Calculated properties

r2SCAN shifted to the HSE06 gap run on RhSbP (P21/c) finished: theoretical absorption onset relative to the band gap = 0.13 eV, absorption threshold for vertical transitions at α = 10 μm⁻¹ = 1.37 eV, direct contribution to the absorption coefficient at 589 nm = 32 per μm, limiting efficiency of a 0.5-micrometre-thick solar cell based on the direct absorption spectrum = 21.1 %
r2SCAN shifted to the HSE06 gap run on UBeRbS4 (P2_1/m, no. 11) finished: theoretical absorption onset relative to the band gap = 0.00 eV, absorption threshold for vertical transitions at α = 10 μm⁻¹ = 1.47 eV, direct contribution to the absorption coefficient at 589 nm = 12 per μm, limiting efficiency of a 0.5-micrometre-thick solar cell based on the direct absorption spectrum = 31.6 %
r2SCAN+rVV10 shifted to the HSE06 gap run on InCdLiSe3 (Cm, no. 8) finished: theoretical absorption onset relative to the band gap = 0.12 eV, absorption threshold for vertical transitions at α = 10 μm⁻¹ = 3.22 eV, direct contribution to the absorption coefficient at 589 nm = 0.60 per μm, limiting efficiency of a 0.5-micrometre-thick solar cell based on the direct absorption spectrum = 19.0 %
r2SCAN shifted to the HSE06 gap run on Ga2CaAs2 (P2/m, no. 10) finished: theoretical absorption onset relative to the band gap = 0.36 eV, absorption threshold for vertical transitions at α = 10 μm⁻¹ = 2.27 eV, direct contribution to the absorption coefficient at 589 nm = 6.1 per μm, limiting efficiency of a 0.5-micrometre-thick solar cell based on the direct absorption spectrum = 23.0 %
r2SCAN+rVV10 shifted to the HSE06 gap run on In2BrCl (Amm2, no. 38) finished: theoretical absorption onset relative to the band gap = 0.57 eV, absorption threshold for vertical transitions at α = 10 μm⁻¹ = 2.71 eV, direct contribution to the absorption coefficient at 589 nm = 4.3 per μm, limiting efficiency of a 0.5-micrometre-thick solar cell based on the direct absorption spectrum = 17.5 %
r2SCAN shifted to the HSE06 gap run on Ge4Se3S (Pmn2_1, no. 31) finished: theoretical absorption onset relative to the band gap = 0.05 eV, absorption threshold for vertical transitions at α = 10 μm⁻¹ = 1.45 eV, direct contribution to the absorption coefficient at 589 nm = 54 per μm, limiting efficiency of a 0.5-micrometre-thick solar cell based on the direct absorption spectrum = 31.6 %
r2SCAN+rVV10 shifted to the HSE06 gap run on Tl2Nb3Br9 (C2/m) finished: theoretical absorption onset relative to the band gap = 0.02 eV, absorption threshold for vertical transitions at α = 10 μm⁻¹ = 1.49 eV, direct contribution to the absorption coefficient at 589 nm = 0.00 per μm, limiting efficiency of a 0.5-micrometre-thick solar cell based on the direct absorption spectrum = 21.4 %
r2SCAN+rVV10 shifted to the HSE06 gap run on KRbSb2S4 (C2, no. 5) finished: theoretical absorption onset relative to the band gap = 0.20 eV, absorption threshold for vertical transitions at α = 10 μm⁻¹ = 3.09 eV, direct contribution to the absorption coefficient at 589 nm = 0.00 per μm, limiting efficiency of a 0.5-micrometre-thick solar cell based on the direct absorption spectrum = 11.1 %
r2SCAN+rVV10 shifted to the HSE06 gap run on In5BrCl4 (I4/m, no. 87) finished: theoretical absorption onset relative to the band gap = 0.02 eV, absorption threshold for vertical transitions at α = 10 μm⁻¹ = 2.87 eV, direct contribution to the absorption coefficient at 589 nm = 4.6 per μm, limiting efficiency of a 0.5-micrometre-thick solar cell based on the direct absorption spectrum = 26.7 %
r2SCAN shifted to the HSE06 gap run on IrGaAcO6 (P312, no. 149) finished: theoretical absorption onset relative to the band gap = 0.15 eV, absorption threshold for vertical transitions at α = 10 μm⁻¹ = 2.30 eV, direct contribution to the absorption coefficient at 589 nm = 3.6 per μm, limiting efficiency of a 0.5-micrometre-thick solar cell based on the direct absorption spectrum = 22.7 %
r2SCAN+rVV10 shifted to the HSE06 gap run on HgPuI3 (P-1) finished: theoretical absorption onset relative to the band gap = 0.04 eV, absorption threshold for vertical transitions at α = 10 μm⁻¹ = 3.56 eV, direct contribution to the absorption coefficient at 589 nm = 3.6 per μm, limiting efficiency of a 0.5-micrometre-thick solar cell based on the direct absorption spectrum = 25.0 %
r2SCAN shifted to the HSE06 gap run on Ag2YO4 (C2/c, no. 15) finished: theoretical absorption onset relative to the band gap = 0.08 eV, absorption threshold for vertical transitions at α = 10 μm⁻¹ = 1.76 eV, direct contribution to the absorption coefficient at 589 nm = 24 per μm, limiting efficiency of a 0.5-micrometre-thick solar cell based on the direct absorption spectrum = 24.8 %
r2SCAN+rVV10 shifted to the HSE06 gap run on HgCu2K2Br6 (C2/m, no. 12) finished: theoretical absorption onset relative to the band gap = 0.26 eV, absorption threshold for vertical transitions at α = 10 μm⁻¹ = 2.07 eV, direct contribution to the absorption coefficient at 589 nm = 11 per μm, limiting efficiency of a 0.5-micrometre-thick solar cell based on the direct absorption spectrum = 25.1 %
r2SCAN+rVV10 shifted to the HSE06 gap run on C11H9Cl2N3O4 (P-1, no. 2) finished: theoretical absorption onset relative to the band gap = 0.11 eV, absorption threshold for vertical transitions at α = 10 μm⁻¹ = 2.23 eV, direct contribution to the absorption coefficient at 589 nm = 0.13 per μm, limiting efficiency of a 0.5-micrometre-thick solar cell based on the direct absorption spectrum = 16.9 %
r2SCAN+rVV10 shifted to the HSE06 gap run on Rb4O4Cl (P2/m, no. 10) finished: theoretical absorption onset relative to the band gap = 0.98 eV, absorption threshold for vertical transitions at α = 10 μm⁻¹ = 6.34 eV, direct contribution to the absorption coefficient at 589 nm = 0.11 per μm, limiting efficiency of a 0.5-micrometre-thick solar cell based on the direct absorption spectrum = 5.9 %
r2SCAN shifted to the HSE06 gap+SOC run on Bi3NaO4I2 (Amm2, no. 38) finished: theoretical absorption onset relative to the band gap = 0.26 eV, absorption threshold for vertical transitions at α = 10 μm⁻¹ = 2.97 eV, direct contribution to the absorption coefficient at 589 nm = 0.00 per μm, limiting efficiency of a 0.5-micrometre-thick solar cell based on the direct absorption spectrum = 14.0 %
r2SCAN+U shifted to the HSE06 gap run on CaMo(PO4)2 (C2/m) finished: theoretical absorption onset relative to the band gap = 1.06 eV, absorption threshold for vertical transitions at α = 10 μm⁻¹ = 3.76 eV, direct contribution to the absorption coefficient at 589 nm = 0.48 per μm, limiting efficiency of a 0.5-micrometre-thick solar cell based on the direct absorption spectrum = 5.8 %
r2SCAN shifted to the HSE06 gap run on SrCuH2F8 (P-1) finished: theoretical absorption onset relative to the band gap = 0.04 eV, absorption threshold for vertical transitions at α = 10 μm⁻¹ = 3.41 eV, direct contribution to the absorption coefficient at 589 nm = 0.00 per μm, limiting efficiency of a 0.5-micrometre-thick solar cell based on the direct absorption spectrum = 4.5 %
r2SCAN shifted to the HSE06 gap run on Nb12Li11O36 (P1, no. 1) finished: theoretical absorption onset relative to the band gap = 0.45 eV, absorption threshold for vertical transitions at α = 10 μm⁻¹ = 5.52 eV, direct contribution to the absorption coefficient at 589 nm = 0.00 per μm, limiting efficiency of a 0.5-micrometre-thick solar cell based on the direct absorption spectrum = 6.5 %
r2SCAN+rVV10 shifted to the HSE06 gap run on USr2Tl3Te6 (C2/m, no. 12) finished: theoretical absorption onset relative to the band gap = 0.21 eV, absorption threshold for vertical transitions at α = 10 μm⁻¹ = 1.07 eV, direct contribution to the absorption coefficient at 589 nm = 13 per μm, limiting efficiency of a 0.5-micrometre-thick solar cell based on the direct absorption spectrum = 20.9 %
r2SCAN shifted to the HSE06 gap+SOC run on Sn4In2Ir4Ba (I-42m, no. 121) finished: theoretical absorption onset relative to the band gap = 0.26 eV, absorption threshold for vertical transitions at α = 10 μm⁻¹ = 1.06 eV, direct contribution to the absorption coefficient at 589 nm = 34 per μm, limiting efficiency of a 0.5-micrometre-thick solar cell based on the direct absorption spectrum = 1.0 %
r2SCAN+U shifted to the HSE06 gap run on Fe3TiSn2P6O24 (R3, no. 146) finished: theoretical absorption onset relative to the band gap = 0.00 eV, absorption threshold for vertical transitions at α = 10 μm⁻¹ = 3.19 eV, direct contribution to the absorption coefficient at 589 nm = 0.00 per μm, limiting efficiency of a 0.5-micrometre-thick solar cell based on the direct absorption spectrum = 12.0 %
r2SCAN shifted to the HSE06 gap run on PaLiSeS2 (P2_1/m, no. 11) finished: theoretical absorption onset relative to the band gap = 0.22 eV, absorption threshold for vertical transitions at α = 10 μm⁻¹ = 2.05 eV, direct contribution to the absorption coefficient at 589 nm = 15 per μm, limiting efficiency of a 0.5-micrometre-thick solar cell based on the direct absorption spectrum = 26.4 %
r2SCAN shifted to the HSE06 gap+SOC run on CsRb2Np3O12 (R-3m) finished: theoretical absorption onset relative to the band gap = 0.23 eV, absorption threshold for vertical transitions at α = 10 μm⁻¹ = 3.19 eV, direct contribution to the absorption coefficient at 589 nm = 0.00 per μm, limiting efficiency of a 0.5-micrometre-thick solar cell based on the direct absorption spectrum = 10.3 %